YBiV₂O₈ [#119] / DFT-LDA / ΔE_mix vs. I41/amd BiVO₄ and I41/amd YVO₄: 6.084 meV/atom